crystal	space group	system	functional	remark	substitution energy [eV]
stannite Cu2CdSiTe4	I-42m	B substituting for Cu, 1 in 8	DFT-r2SCAN	-	4.06
As2Pd7Te2Zn	I4/mmm	Bi_As defect, substitution level 1/4	MS1	doubtful: it includes the strain energy of another functional's geometry	0.77
CoCuAl2	Fm-3m	Li substituting for Cu, 1 in 8	DFT-HSE06	-	0.01
Heusler DyPd2Sn	-	Ga_Sn defect, substitution level 1/8	SevenNet-l3i5 (machine-learned potential)	-	0.26
CdTe2Zn	P1	Cu_Zn defect (site 1 of 3), substitution level 1/6	DFT-HSE06	doubtful: it includes the strain energy of another functional's geometry	1.50
As2Rh5Y2	P4/mmm	Ag_Rh defect (14-fold site), substitution level 1/20	N12	-	0.18
α-Ga2O3	R-3c	Si substituting for Ga, 1 in 16	DFT-PBEsol	-	-0.26
Sr2Ag4BiSb3	P-4m2	Ge substituting for Sb (4-fold site), 1 in 12	r²SCAN+SOC	doubtful: it includes the strain energy of another functional's geometry	0.33
CN4Ti8	P-4m2	Nb_Ti defect (site 4 of 4), substitution level 1/16	r²SCAN+SOC	-	0.71
Ru2CoNiAl4	P4/mmm	Pd substituting for Ru (site 1 of 2), 1 in 8	DFT-HSE06	-	-0.20
Cr3Si-type Nb3Rh	-	Ti_Nb defect, substitution level 1/24	DFT (LDA)	doubtful: it includes the strain energy of another functional's geometry	-0.45
Y3AlC	Pm-3m	N substituting for C, 1 in 8	DFT (LDA)	doubtful: it includes the strain energy of another functional's geometry	-3.60
L12 Ni3Sn	-	Ir_Ni defect, substitution level 1/24	optB86b-vdW	doubtful: it includes the strain energy of another functional's geometry	0.41
GeNiPd	P4/nmm	Sb_Pd defect, substitution level 1/8	PET-OMat-S (machine-learned potential)	-	2.66
Al2Pt3Zr	P6_3/mmc	Zn_Al defect, substitution level 1/12	DFT-HSE06	-	0.91
Sc4InAlN6	P2/m	Ga substituting for Al, 1 in 4	PET-OMat-S (machine-learned potential)	-	2.04